Computed values

Formula & System & Theory & Remark & a$_{iso}$(¹⁷O) [MHz] & b(¹⁷O) in A∥ = a + 2b [MHz] & Voronoi spin population of the atom [electrons] \\
\hline
low quartz (SiO$_{2}$) & carbon substituting for silicon next to germanium substituting for silicon, charge -1, spin 1/2, about C1 symmetry, nucleus: O with 1 Si at 1.60 Å and 1 Ge at 1.90 Å, 1.9 Å from the atom with the most spin & PBEsol on HSE06 geometries & this charge is never the stable one & -106 & -28.7 & 0.180 \\